compound & symmetry & case & functional & remark & surface energy [J/m2] \\
\hline
MoO$_{6}$V$_{2}$(001) surface & P4$_{2}$/mnm, no. 136 & film thickness 4.1 Å & HSE06 & doubtful: it includes the strain energy of another functional's geometry & 1.21 \\
AgCu$_{2}$Mg$_{3}$(110) surface & P4/mmm, no. 123 & film thickness 8.8 Å & MACE-MPA-0 (machine-learned potential) & - & 0.84 \\
Ag$_{9}$Cu(100) surface & C2/m, no. 12 & film thickness 9.9 Å & r2SCAN & - & 1.01 \\
VMo & Pmmn & (010) surface, 13.0 Å film & HSE06 & doubtful: it includes the strain energy of another functional's geometry & 3.05 \\
MoP$_{2}$V(10$\bar{1}$0) surface & P$\bar{3}$m1, no. 164 & film thickness 10.9 Å & MS1 & - & 1.71 \\
ZnIn4P4S & R3m & (11-20) surface, 6.2 Å film & PBEsol & - & 0.67 \\
AuGeZn(110) surface & F$\bar{4}$3m, no. 216 & film thickness 10.7 Å & HSE06 & doubtful: it includes the strain energy of another functional's geometry & 0.77 \\
Al$_{4}$AuBa$_{2}$Pt(010) surface & Amm2, no. 38 & film thickness 8.5 Å & HSE06 & doubtful: it includes the strain energy of another functional's geometry & 1.04 \\
Pt4Ni4Ga & I4/mmm & (110) surface, 11.1 Å film & r2SCAN & doubtful & 2.04 \\
TaNbVW & F-43m & (110) surface, 11.2 Å film & r²SCAN+SOC & - & 2.68 \\
Ag$_{3}$Mg$_{4}$Rh$_{2}$(10$\bar{1}$0) surface & P$\bar{3}$m1, no. 164 & film thickness 7.7 Å & r2SCAN & - & 1.47 \\
Sr$_{3}$YZn$_{4}$(110) surface & P4/mmm, no. 123 & film thickness 10.6 Å & HISS & doubtful: it includes the strain energy of another functional's geometry & 0.64 \\
GaNi$_{2}$Y(10$\bar{1}$0) surface & P6$_{3}$/mmc, no. 194 & film thickness 10.6 Å & HSE06 & doubtful: it includes the strain energy of another functional's geometry & 1.93 \\
Mo3CoNi2Si3 & Imm2 & (010) surface, 6.1 Å film & PBEsol & - & 2.09 \\
CdHg$_{2}$S$_{3}$(100) surface & Cmc2$_{1}$, no. 36 & film thickness 18.6 Å & PBEsol & - & 0.22 \\
AuSe$_{3}$SrY(010) surface & P2$_{1}$/m, no. 11 & film thickness 8.2 Å & PBEsol & - & 0.60 \\
GeSe$_{3}$Sr(001) surface & C2/m, no. 12 & film thickness 4.7 Å & PET-MAD-S 1.6 (machine-learned potential) & - & 0.16 \\
OZn(110) surface & I4/m, no. 87 & film thickness 11.6 Å & WC & doubtful: it includes the strain energy of another functional's geometry & 0.63 \\
C$_{2}$NTi$_{6}$(100) surface & P4$_{2}$/mnm, no. 136 & film thickness 5.0 Å & HISS & doubtful: it includes the strain energy of another functional's geometry & 2.95 \\
Mo$_{8}$Ti(100) surface & C2/m, no. 12 & film thickness 18.0 Å & r2SCAN & - & 3.25 \\
La$_{4}$Sn$_{3}$Y(101) surface & I4/mcm, no. 140 & film thickness 5.6 Å & r2SCAN & - & 0.87 \\
CuFePd$_{3}$(100) surface & Cmcm, no. 63 & film thickness 5.8 Å & PBEsol & - & 2.00 \\
Au$_{6}$ScZr$_{2}$(010) surface & C2/m, no. 12 & film thickness 7.7 Å & PBEsol & - & 1.12 \\
Ni2P2O7 & C2/m & (110) surface, 9.9 Å film & r²SCAN+rVV10 & not the ground state; doubtful: it includes the strain energy of another functional's geometry & 0.78 \\
C$_{4}$TaZr$_{4}$(100) surface & I4/m, no. 87 & film thickness 7.3 Å & PBEsol & - & 2.47 \\
Po & Pm-3m & (311) surface, 7.0 Å film & PBEsol & - & 0.36 \\
PtSSn(100) surface & Pca2$_{1}$, no. 29 & film thickness 15.3 Å & HSE06 & - & 1.14 \\
In$_{2}$S$_{3}$(110) surface & Imm2, no. 44 & film thickness 11.2 Å & PET-MAD-S 1.6+D3(BJ) (machine-learned potential) & - & 0.57 \\
As$_{2}$Sc$_{3}$Se(100) surface & Immm, no. 71 & film thickness 7.6 Å & optB88-vdW & doubtful: it includes the strain energy of another functional's geometry & 1.41 \\
CsCl-type CaPd(110) surface & Pm$\bar{3}$m, no. 221 & film thickness 12.3 Å & r²SCAN-L & doubtful: it includes the strain energy of another functional's geometry & 0.75 \\
MnAl2Ge & Cmcm & (001) surface, 3.9 Å film & PET-OMat-S (machine-learned potential) & - & 1.53 \\
Al1 Li1 Se2 & Pna2_1, No. 33 & (010) facet, film thickness 4.1 Å & revTPSS & doubtful: it includes the strain energy of another functional's geometry & 0.25 \\